Computed values

Compound & Space group & System & Functional & γ_surf [J/m^2] \\
\hline
ScIn2N3 & Immm & (010) surface, 11.6 Å film & hybrid DFT (HSE06) & 0.95 \\